First-principles data

At the r2SCAN+rVV10 level, a shorted capacitor of polar (Pca21) Hf0.5Zr0.5O2 (001) between N-ended TiN(111) electrodes (8 cation planes thick, ordered alloy, rock-salt TiN strained to fit the film, abrupt single-domain model, polarization counted from cubic fluorite, with 1 O added for each outermost cation at its top interface) (remark: not checked against measurements; an electrode reconstructed) shows an energy of the up-polarized state relative to the down-polarized state of -0.13 J/m2 and a top-electrode voltage that equalises the energies of the two polarisation states (to first order) of 0.12 V.

At the r2SCAN+rVV10 level, ferroelectric orthorhombic (Pca2_1) Hf0.5Zr0.5O2(111) sandwiched between short-circuited Rh(111) electrodes (6 cation planes thick, ordered alloy, fcc Rh strained to fit the film, abrupt single-domain model, polarization counted from cubic fluorite, with 1/2 F added for each outermost cation at its top interface) (remark: not checked against measurements) shows an energy of the up-polarized state relative to the down-polarized state of -0.27 J/m2 and a top-electrode voltage that equalises the energies of the two polarisation states (to first order) of 0.37 V.

According to PBEsol with a finer k-mesh on r2SCAN+rVV10 geometries, ferroelectric orthorhombic (Pca2_1) Hf0.5Zr0.5O2(111) sandwiched between short-circuited Ir(111) electrodes (6 cation planes thick, ordered alloy, fcc Ir strained to fit the film, abrupt single-domain model, polarization counted from cubic fluorite, with 1/2 O removed for each outermost cation at its top interface) (remark: not checked against measurements) has an energy of the up-polarized state relative to the down-polarized state of 0.02 J/m2.

According to PBEsol with a finer k-mesh on r2SCAN+rVV10 geometries, a short-circuited Mo(110)/Hf0.5Zr0.5O2(001)/Mo(110) capacitor with a polar Pca2_1 film (8 cation planes thick, ordered alloy, bcc Mo strained to fit the film, abrupt single-domain model, polarization counted from cubic fluorite, with Sr in place of all the outermost cations and 1 O removed for each outermost cation at its top interface) (remark: not checked against measurements) has an energy of the up-polarized state relative to the down-polarized state of -0.21 J/m2.

At the PBEsol with a finer k-mesh on r2SCAN+rVV10 geometries level, a shorted capacitor of tetragonal (P4mm) PbZr0.5Ti0.5O3 (001) between Ir(001) electrodes (16 cation planes thick, ending in (Zr,Ti)O2 below and PbO above, ordered alloy, fcc Ir strained to fit the film, abrupt single-domain model) (remark: not checked against measurements) shows an energy of the up-polarized state relative to the down-polarized state of -0.84 J/m2.

According to spin-polarized r2SCAN+rVV10 on geometries relaxed without spin, the Pt(111)/w-Al0.67Sc0.33N(0001)/Pt(111) capacitor in short circuit (8 cation planes thick, ordered alloy with zigzag chains of the rarer cation, fcc Pt strained to fit the film, abrupt single-domain model, with W in place of the metal of the electrode's first plane at its top interface) (remark: not checked against measurements; an electrode reconstructed) has an energy of the up-polarized state relative to the down-polarized state of 2.13 J/m2.

According to r2SCAN+rVV10, ferroelectric orthorhombic (Pca2_1) Hf0.5Zr0.5O2(111) sandwiched between short-circuited Pt(111) electrodes (6 cation planes thick, ordered alloy, fcc Pt strained to fit the film, abrupt single-domain model, polarization counted from cubic fluorite, with Nb in place of all the outermost cations and 1/2 O added for each outermost cation at its top interface) (remark: not checked against measurements; an electrode reconstructed) has an energy of the up-polarized state relative to the down-polarized state of 0.03 J/m2 and a top-electrode voltage that equalises the energies of the two polarisation states (to first order) of -0.04 V.

According to PBEsol with a finer k-mesh on r2SCAN+rVV10 geometries, the Mo(110)/w-Al0.67Sc0.33N(0001)/Mo(110) capacitor in short circuit (8 cation planes thick, ordered alloy with zigzag chains of the rarer cation, bcc Mo strained to fit the film, single domain, with Si in place of all the outermost cations at its top interface) (remark: not checked against measurements; an interface reacted) has an energy of the up-polarized state relative to the down-polarized state of -0.35 J/m2.